Calculated properties

crystal & case & theory & remark & distance from H to the nearest host atom [Å] & coordination number of H \\
\hline
one additional H atom incorporated in an amorphous WN matrix & mean over cells, at the highest saddle of the easiest endless path & r2SCAN & a learned potential made the glass & 1.48 & 4 \\